Computed values

Crystal; Symmetry; Method; Shear modulus [GPa]; Modulus of elasticity [GPa]
RbBiO2; C2/c; r2SCAN+rVV10; 17; 44
CsIn5Te4O12I4Br4; P1, No. 1; r²SCAN; 10; 24
Al2Mg3C2S2; P-3m1, No. 164; r2SCAN+rVV10; 70; 173
Ti4La4CaO15; P-3c1, No. 165; GGA-PBEsol; 81; 210
PaOs2; P63/mmc; r²SCAN; 38; 109
Sc5YN6; C2/m, No. 12; r²SCAN; 156; 373
In2PtSr2As3; P-6m2, No. 187; r²SCAN; 31; 80
Fe8MnTa6TiSb8; F-43m, No. 216; r²SCAN; 82; 211
Sn2Zn3P4Te; I-4m2, No. 119; r2SCAN+rVV10; 38; 98
Nb3Zr3O; Fd-3m, No. 227; r²SCAN; 54; 145
In2LuS4; Imma, No. 74; r2SCAN+rVV10; 11; 32
spinel cadmium orthosilicate; -; r²SCAN; 59; 160
PdMg2Ca; Cmcm, No. 63; r²SCAN; 19; 51
PdCs4; Cmcm, No. 63; r2SCAN+rVV10; 2; 4
Sb3Se4; C2/m; r2SCAN+rVV10; 13; 33
gold(I) iodide; Cmcm, No. 63; r2SCAN+D4; 7; 17
AuPbF5; C2/c, No. 15; r2SCAN+rVV10; 10; 26
Be16Pd4MgLi3; P-43m, No. 215; r²SCAN; 96; 227
BaLiAsSe3; P-3, No. 147; r2SCAN+D3; 9; 26
Tl2GaGe2Si2BO12; I-4; r²SCAN; 28; 73
HfSc2N3; P-3m1, No. 164; r²SCAN; 181; 431
CuBaK; P-3m1, No. 164; r²SCAN; 4; 9
YVB4; P6/mmm; r²SCAN; 221; 496
Sc5SbTe5; C2/m, No. 12; r2SCAN+rVV10; 38; 94